Formula; Symmetry; observed; Functional; Formation energy [eV/atom]
barium neodymium sulfide BaNd2S4; Pnma; -; DFT-r2SCAN; -2.44
AlCdSbSe; R3m; -; DFT-r2SCAN; -0.55
CdSb4Te7; P-3m1; -; optB86b-vdW; -0.15
strontium iodide; Pbca; formation enthalpy -568 kJ/mol, or -1.96 eV/atom (orthorhombic); DFT-r2SCAN; -1.95
barium tin sulfide BaSn3S4; Pm; -; r2SCAN+rVV10; -0.99
TaVGeC; P63mc; -; DFT-r2SCAN; -0.52
La-Sc-Cu compound LaSc2Cu9; R-3m; -; DFT-r2SCAN; -0.19
Cd31FeO16Te16; C2; -; DFT-r2SCAN; -0.78
V3Zn; Cmmm; -; DFT-r2SCAN; -0.04
Cu24Mo3PdSe32Ti4; I-42m; -; DFT-r2SCAN; -0.50
gadolinium copper oxide Gd3CuO6; P-1; -; r2SCAN+rVV10; -3.03
Cd4S3Te; P-43m; -; r2SCAN+rVV10; -0.69